| Formula | Space group | Method | Modulus of rigidity [GPa] | Young's modulus of elasticity [GPa] | Poisson's ratio | Density [g/cm³] | Bulk modulus (K) [GPa] | Universal anisotropy index A^U |
|---|---|---|---|---|---|---|---|---|
| SrInF5 | C2/c | DFT (r2SCAN) | 23.1 | 62.0 | 0.34 | 3.96 | 66.1 | 7.8 |
| Cr2FeNi9 | P4/mmm, no. 123 | DFT (r2SCAN) | 105 | 268 | 0.27 | 8.67 | 196 | 0.84 |
| CoMn2Sb | Imm2, no. 44 | DFT (r2SCAN) | 45.1 | 114 | 0.26 | 7.96 | 75.0 | 0.88 |
| AlV5 | Cmmm, no. 65 | DFT (r2SCAN) | 75.8 | 194 | 0.28 | 5.59 | 144 | 0.22 |